When In3HfN4 (No. 221) is calculated with DFT-PBEsol, the density of states within about 0.2 eV of the Fermi energy is 0.260 states/eV per atom.